DFT results

AuTa [P4/nmm, No. 129]; DFT (r2SCAN); ΔH_f -0.09 eV/atom
GeHgK2Te4 (100) surface [I-42m, No. 121]; DFT (r2SCAN); surface energy per unit area 0.21 J m-2